Crystal	Symmetry	lab value	Theory	Remark	Result
MgAg2SiO4	P-3m1	-	DFT (PBE)	-	ρ_calc 4.919 g/cm^3; ⟨dNN⟩ 1.975 Å; a-axis length 2.864 Å; cell length c 15.78 Å; average distance from the Ag site to the atoms in its nearest-neighbour shell 2.083 Å
CSiO4	Cmmm	-	DFT (PBEsol)	-	ρ_calc 3.879 g/cm^3; ⟨dNN⟩ 1.630 Å; a-axis length 5.959 Å; cell length c 2.425 Å; ⟨d⟩ from the C site to its 6 NNs 1.698 Å
VCl3	R-3	density = 2.82 g/cm³ (293 K, pyknometry), a = 6.01, c = 17.34 Å (single crystal)	rVV10	not the ground state	ρ_calc 2.916 g/cm^3; ⟨dNN⟩ 2.393 Å; a-axis length 6.014 Å; cell length c 17.16 Å; ⟨d⟩ from the V site to its 6 NNs 2.394 Å
LuScO3	P3m1	-	DFT (LDA)	-	ρ_calc 7.941 g/cm^3; ⟨dNN⟩ 2.120 Å; a-axis length 3.428 Å; cell length c 5.506 Å; ⟨d⟩ from the Lu site to its 8 NNs 2.362 Å